Computed values

SnCdCu₂Te₂S₂ in C2, temperature: 300, mass of: S, mass: 127.6 | Boltzmann equation in the hybrid HSE06, with S's mass set to 127.6 | share of the lattice thermal conductivity that is tunnelling between modes at 300 K by the Boltzmann equation in HSE06, with one element's mass changed: 2.64 % | share of the heat-carrying phonons' scattering that is by four-phonon collisions at 300 K by the Boltzmann equation in HSE06, with one element's mass changed: 14.7 % | free path beyond which half of the heat is carried at 300 K by the Boltzmann equation in HSE06, with one element's mass changed: 76.3 nm | lattice thermal conductivity along a at 300 K by the Boltzmann equation in HSE06, with one element's mass changed: 3.66 W/(m K) | lattice thermal conductivity along b at 300 K by the Boltzmann equation in HSE06, with one element's mass changed: 3.62 W/(m K) | lattice thermal conductivity along c at 300 K by the Boltzmann equation in HSE06, with one element's mass changed: 3.83 W/(m K)
CdCa₂Sb₂ in Pnma, wavelength: 430, thickness: 400, diameter: 20, bias: 0.8, gap: HSE06, bands: semilocal, shift: 0.38 | AMSET (on r²SCAN's bands) (remark: with an input set by hand) | mobility of electrons in the photodiode: 60.3 cm²/(V s) | mobility of holes in the photodiode: 99.0 cm²/(V s)
ordered Bi₂Te₁.₅Se₁.₅ in R3m, temperature: 600, bands: hse06, carriers: holes, doping: 19 | strained cells' stresses (r²SCAN+rVV10) | longitudinal modulus, as AMSET was given it: 57 GPa
Os₃CoNd₂ in R3̄m | DFT-r2SCAN | bulk modulus: 175 GPa